DFT results

## AsPdSr in P63/mmc, r2SCAN-optimized geometry
r²SCAN results
⟨v_F⟩: 7.32 ×10⁵ m/s

## ScNi in Pm-3m, r2SCAN structure
r²SCAN results
⟨v_F⟩: 6.36 ×10⁵ m/s

## CNb2S MAX phase, r2SCAN-optimized geometry
r²SCAN results
⟨v_F⟩: 5.91 ×10⁵ m/s

## Ag2Ca in Imma, r2SCAN-relaxed structure, a < b < c
r²SCAN results
⟨v_F⟩: 8.57 ×10⁵ m/s

## AgSb2Y in P4/nmm, r2SCAN-optimized geometry
HSE06 results
⟨v_F⟩: 11.1 ×10⁵ m/s

## YCuIn in P-62m, r2SCAN structure
HSE06 results
⟨v_F⟩: 6.56 ×10⁵ m/s

## CaBe2Ge2-type Pd2Sb2Sr, r2SCAN-optimized geometry
HSE06 results
⟨v_F⟩: 7.12 ×10⁵ m/s

## MoSi2-type Zr2Pd in I4/mmm, r2SCAN structure
LAK results
⟨v_F⟩: 5.44 ×10⁵ m/s

## Cu4NaS4 in P-3m1, r2SCAN-optimized geometry
LAK results
⟨v_F⟩: 4.49 ×10⁵ m/s

## CaMgPd in Pnma, structure optimized with r2SCAN, axes chosen so that c > a > b
r2SCAN + spin-orbit coupling results
⟨v_F⟩: 6.86 ×10⁵ m/s

## Y3NiAl3Ge2 in P-62m, r2SCAN structure
r²SCAN results
⟨v_F⟩: 4.53 ×10⁵ m/s

## Ca2MgPt2 in Immm, r2SCAN-relaxed structure, a < b < c
r2SCAN + spin-orbit coupling results
⟨v_F⟩: 6.81 ×10⁵ m/s

## LaRh3 in R-3m, r2SCAN-optimized geometry
HSE06 results
⟨v_F⟩: 4.55 ×10⁵ m/s

## In2LiRu in Fm-3m, r2SCAN-optimized geometry
r2SCAN + spin-orbit coupling results
⟨v_F⟩: 7.35 ×10⁵ m/s

## Cd2Ge2Sr in I4/mmm, r2SCAN-optimized geometry
r²SCAN results
⟨v_F⟩: 6.44 ×10⁵ m/s

## Pt5Sr in P6/mmm, r2SCAN-optimized geometry
r2SCAN + spin-orbit coupling results
⟨v_F⟩: 5.30 ×10⁵ m/s

## Ti3B4 in Immm, r2SCAN structure, axes a < b < c
LAK results
⟨v_F⟩: 4.96 ×10⁵ m/s

## Au2CaSi2 in I4/mmm, r2SCAN-optimized geometry
r²SCAN results
⟨v_F⟩: 9.92 ×10⁵ m/s

## TiBe12 in I4/mmm, r2SCAN structure
LAK results
⟨v_F⟩: 6.90 ×10⁵ m/s

## MgTlY in P-62m, r2SCAN-optimized geometry
HSE06 results
⟨v_F⟩: 5.52 ×10⁵ m/s

## Cu4Ge4Y3 in Immm, r2SCAN-relaxed structure, a < b < c
HSE06 results
⟨v_F⟩: 7.54 ×10⁵ m/s

## A15 IrMo3, r2SCAN-optimized geometry
HSE06 results
remark: the lattice has imaginary phonons at 295 K in one or more functionals
⟨v_F⟩: 4.16 ×10⁵ m/s

## CGeV3 in Cmcm, r2SCAN cell and atomic positions, with b > c > a
PBEsol results
⟨v_F⟩: 2.80 ×10⁵ m/s

## molybdenum tetraphosphide (MoP4) in C2/c, r2SCAN cell and atomic positions, with b > c > a
r2SCAN + spin-orbit coupling results
remark: its Fermi surface is small, so slight doping could change this greatly
⟨v_F⟩: 3.34 ×10⁵ m/s

## CaLi2 in Fd-3m, r2SCAN-optimized geometry
LAK results
⟨v_F⟩: 7.61 ×10⁵ m/s

## AlB2-type VB2 in P6/mmm, r2SCAN structure
PBEsol results
⟨v_F⟩: 5.42 ×10⁵ m/s

## Ni2SnY2 in Immm, r2SCAN-relaxed structure, a < b < c
HSE06 results
⟨v_F⟩: 5.32 ×10⁵ m/s

## Al3NiY in Pnma, structure optimized with r2SCAN, axes chosen so that c > a > b
LAK results
⟨v_F⟩: 5.22 ×10⁵ m/s

## LuZn2 in Imma, r2SCAN-relaxed structure, a < b < c
PBEsol results
⟨v_F⟩: 5.97 ×10⁵ m/s

## CdPb3Zr5 in P63/mcm, r2SCAN-optimized geometry
HSE06 results
⟨v_F⟩: 3.84 ×10⁵ m/s

## PdP3 in Im-3, r2SCAN structure
r²SCAN results
⟨v_F⟩: 3.14 ×10⁵ m/s

## YCu2Sn2 in P4/nmm, r2SCAN structure
r2SCAN + spin-orbit coupling results
⟨v_F⟩: 7.31 ×10⁵ m/s